## SnO2 (P42/mnm) doped on the O site at an atomic ratio S/(S + O) = 1.04% (5.7×10²⁰ cm⁻³), periodic array of neutral dopants, at the undoped r2SCAN lattice, site symmetry m
r²SCAN results
remark: not checked against measurements; another form is close in energy, and other methods may prefer it
mean nearest-neighbor distance of S: 2.330 Å
shortest nearest-neighbor distance of S: 2.306 Å
longest nearest-neighbor distance of S: 2.342 Å
displacement of S from the lattice site: 0.43 Å
mean nearest-neighbor distance of the replaced atom in the undoped host: 2.064 Å
mean linear lattice strain if the cell were freed: 0.249 %